Simulation summary

When V_As near the Al₂O₃/In₀.₅Ga₀.₅As(110) interface (3.1 Å deep in In₀.₅Ga₀.₅As, measured from interface 1 (upper (110) face of In₀.₅Ga₀.₅As against Al₂O₃), 2 Ga + 2 In neighbours) is calculated with HISS (remark: one site in one model; not converged with the cell's size; the same calculation in HSE06 missed its lab check), the effective correlation energy U (charge +2) is -0.30 eV.

We ran HSE06 on a Si vacancy near the interface of SiO2 on the polar faces of 4H-SiC (model 3) (5.8 Å into the 4H-SiC from interface 1, the Si face, (0001), of 4H-SiC against SiO2, at a site bonded to 4 C) (remark: one site in one model; the defect moves or rebonds away from this site; this method missed its lab check) and found that its effective correlation energy U (charge -1) is 0.18 eV.

When V_Si near the SiO₂/Si(111) interface (0.9 Å deep in the Si from interface 1, site with 1 O and 3 Si bonds) is calculated with HSE06 (remark: one site in one model; includes a wider rearrangement of the stack; the carrier is trapped on other atoms nearby; its rebonding leaves an atom further out short of a bond; a broken-symmetry spin state; this method missed its lab check), the effective correlation energy U (charge -1) is 0.68 eV.

We ran TASK on a Ge vacancy near the SiO₂/Si₀.₇₅Ge₀.₂₅(110) interface (Si₀.₇₅Ge₀.₂₅ strained to Si) (8.7 Å into Si₀.₇₅Ge₀.₂₅ from interface 1, local environment 2 Ge + 2 Si) (remark: one site in one model; the same calculation in HSE06 missed its lab check) and found that its effective correlation energy U (charge +1) is 0.24 eV, its effective correlation energy U (charge 0) is 0.68 eV, its effective correlation energy U (charge -1) is 0.42 eV and its effective correlation energy U (charge -2) is 0.42 eV.